Computed values

When the band of the antisymmetric C-H stretch of CH2 bonded to C and Mo (one mode per cell) at the reacting site after the step O-MoCl4* + BEt3 → O-MoEtCl3* + BEt2Cl (earlier: MoCl5 binds at O-H and loses Cl as HCl) on α-cristobalite SiO2(101) with 4.9 single silanols per nm² (1.6 nm² cell) is calculated with GGA-PBEsol (remark: the product may have lower forms), the mean bond length ⟨r⟩ of the stretching bonds is 1.098 angstrom.